DFT results

compound; symmetry; theory; result; experiment
AlVF5; Immm; r2SCAN+U; net moment 0.43 μB per atom; -
AgP2 (silver diphosphide); P21/c; r2SCAN; "shear modulus 29.5 GPa; Young's modulus 77.8 GPa; Poisson ratio 0.32; density 4.96 g/cm³; hydrostatic bulk modulus 71.4 GPa; universal anisotropy index 2.0"; density = 5.01 g/cm³